Simulation summary

zinc-blende ZnS [F-43m], Pb on Zn's site, in its lowest form at each charge by DD-r2SCAN (remark: not checked against measurements) -> principal value of the isotropic elastic dipole tensor, P, for q = +1 and EF = E_VBM (positive = expansive) 11.0 eV
cubic BAs [F-43m], Fe on B's site, in its lowest form at each charge by HSE06 (remark: the spin is unsure; not checked against measurements) -> isotropic elastic dipole in charge state 0 (positive for lattice expansion) 14.3 eV